Calculated properties

At the HISS level, Na3CrCl6 [P-31c, #163] shows a calculated width of the largest electronic gap close to E_F of 5.072 eV, a calculated energy gap between occupied and unoccupied states of 5.072 eV and a largest local magnetic moment (spin contribution) of 2.908 Bohr magnetons.
At the HSE06 level, a (11-20)-oriented Ir2Co3Ag surface [P3m1, #156] (4.0 Å thick) (remark: doubtful: it includes the strain energy of another functional's geometry) shows a surface formation energy of 1.97 J m-2.
At the LDA level, a (11-20)-oriented Ti4AlC2S surface [P-6m2, #187] (6.2 Å thick) (remark: doubtful: it includes the strain energy of another functional's geometry) shows a surface formation energy of 2.69 J m-2.
According to PBEsol, a (001) film of CsLiPbSe2 (about 10 Å thick (on the ordered crystal's own axes), with Tl for the outermost Cs) has a nearest-neighbor distance averaged over all atoms of 2.718 Å, a thickness excluding van der Waals radii of 6.077 Å and a substituent–host nearest-neighbor distance in the film of 3.111 Å.
According to PBEsol, AuCu7Sn8 [P2/m, #10] has a mean density of states in a window of roughly ±0.4 eV centred on E_F of 0.332 states/eV per atom.
At the r2SCAN level, a (101)-oriented Pt2Ni3 surface [I4/mmm, #139] (10.6 Å thick) shows a mean density of states in a window of roughly ±0.2 eV centred on E_F of 0.946 states/eV per atom, a spin polarization near the Fermi level of -58.21 % and a largest local magnetic moment (spin contribution) of 1.043 Bohr magnetons.
At the LDA level, Sb on the Se site in CsHSe [R3m, #160] (1/16 substitution) shows a calculated width of the largest electronic gap close to E_F of 1.493 eV.
At the rMS-RPBEl level, a (11-20)-oriented zinc selenide surface [R3m, #160] (8.0 Å thick) shows an E_vac − E_VBM of 5.76 eV. Experimentally, ZnSe (F-43m) has an ionisation energy of 6.7 eV (approximate).
At the PET-OMAD-S (machine-learned potential) level, Cd4Ge4As3P5 [Cm, #8] shows a bulk elastic modulus of 60 GPa.
At the HISS+SOC level, a (11-20)-oriented surface of barium hexafluoronickelate(IV) [R-3m, #166] (7.3 Å thick) (remark: doubtful: it includes the strain energy of another functional's geometry) shows a surface formation energy of 0.23 J m-2.
At the HSE06 level, Ge on the As site in CuGa3As2Se2 [P-4m2, #115] (1/8 substitution) shows a ΔE_sub of 1.47 eV.
At the PBEsol level, a (100)-oriented ZrFe4Si2 surface [P42/mnm, #136] (10.3 Å thick) shows a mean density of states in a window of roughly ±0.2 eV centred on E_F of 0.829 states/eV per atom, a spin polarization near the Fermi level of -8.24 % and a largest local magnetic moment (spin contribution) of 2.231 Bohr magnetons.
According to PBEsol, Cd on the Ag site in BaSrPdAg [F-43m, #216] (1/8 substitution) has a mean density of states in a window of roughly ±0.4 eV centred on E_F of 0.546 states/eV per atom.
According to HISS, a (010)-oriented Ge5S2SeTe2 surface [Cm, #8] (4.0 Å thick) (remark: doubtful: it includes the strain energy of another functional's geometry) has a surface formation energy of 0.09 J m-2.
According to r2SCAN+D4, Mg7CuSi4 [Pm, #6] (two solute atoms far from each other) has a mean density of states in a window of roughly ±0.4 eV centred on E_F of 0.249 states/eV per atom.
According to PBEsol+DMFT, Ti2Si [I4/mcm, #140] has a largest long-lived d-shell local moment in the paramagnetic state of 0.086 Bohr magnetons, a maximum equal-time d-shell moment of 1.645 Bohr magnetons and a quasiparticle mass enhancement of 1.172.
According to r2SCAN, a (10-10)-oriented Cs4BeP2 surface [R-3m, #166] (8.6 Å thick) has an E_vac − E_VBM of 1.39 eV.
At the PBEsol level, Pt12Si3Ge [Cm, #8] shows a volume per atom of 14.7 Å^3/atom.
At the vdW-DF level, a (001)-oriented Au8InSn2 surface [C2/m, #12] (12.9 Å thick) shows a mean density of states in a window of roughly ±0.2 eV centred on E_F of 0.290 states/eV per atom.
At the r2SCAN level, La3Cu8Zn [P3m1] shows a lattice constant a of 5.260 Å and a unit cell dimension c of 8.580 Å.
At the r2SCAN level, Al substituting for Mg in MgGa2Se2Te2 [P1] (1 in 5) (remark: doubtful) shows a ΔE_sub of 2.07 eV.
According to HSE06, In2PAs [Pmc21, #26] has a calculated lowest direct band-gap energy E_dir of 0.971 eV.
At the r2SCAN level, Ge substituting for Ga in MoMnFeGa [F-43m] (1 in 8) shows a ΔE_sub of 0.24 eV.
At the HSE06 level, Pb2HfSnO6 [R3] shows a calculated width of the largest electronic gap close to E_F of 4.161 eV and a calculated energy gap between occupied and unoccupied states of 4.161 eV.
At the SOGGA level, Mg8Ga [I4/mmm, #139] shows a mean density of states in a window of roughly ±0.2 eV centred on E_F of 0.391 states/eV per atom.
According to PBEsol, a (11-20)-oriented Hg2Zn2S3Te surface [P3m1, #156] (10.1 Å thick) has an electron affinity χ of 4.35 eV.
According to r2SCAN+SOC, a (001)-oriented HfIn2 surface [I41/amd, #141] (13.4 Å thick) has a mean density of states in a window of roughly ±0.2 eV centred on E_F of 0.385 states/eV per atom.
At the PBEsol level, a (010)-oriented Co2Pt2Cu surface [Imm2, #44] (3.6 Å thick) shows a total magnetic moment per atom of 0.91 μ_B/atom.
According to LDA, BaSnZnSb2 [Cmc21] has an enthalpy of formation of -0.45 eV per atom.
At the PBEsol level, a (100)-oriented Cd2Zn3Se5 surface [I-4m2, #119] (4.1 Å thick) shows an E_vac − E_VBM of 5.59 eV.
According to BEEF-vdW, Mg2Zn4S5N [Pc, #7] (two solute atoms far from each other) (remark: doubtful: it includes the strain energy of another functional's geometry) has an energy of the pair relative to the two isolated defects of -0.234 eV.
According to r2SCAN+rVV10, Si on the Al site in Ni5Al2Ge [C2/m, #12] (1/8 substitution) (remark: doubtful: the average over energy may be far from the value at the Fermi level itself, and can even change the other way) has a mean density of states in a window of roughly ±0.4 eV centred on E_F of 0.528 states/eV per atom.